Calculated properties

## AlBN2 (No. 115), at 5 GPa
MGGAC results
calculated lowest direct bandgap: 4.088 eV